crystal  space group  case  functional  remark  substitution energy [eV]
Ga4Al4Te3Se5  P3m1  Sb substituting for Se (site 2 of 5), 1 in 20  PBEsol+D3  doubtful: it includes the strain energy of another functional's geometry  2.1
SnAl4O7  Pmn21  Se substituting for O (site 4 of 4), 1 in 28  r2SCAN meta-GGA  doubtful: the cell isn't fully relaxed  5.2
InGaSSe  P2/m  Cd substituting for In, 1 in 8  WC  doubtful: it includes the strain energy of another functional's geometry  0.8
Ta$_{2}$Ru$_{3}$Co$_{3}$  P4mm  Ni substituting for Co (Ni$_{Co}$) (next to 4 Co, 4 Ru and 4 Ta), site fraction 1/12  DFT (PBEsol)  -  -0.3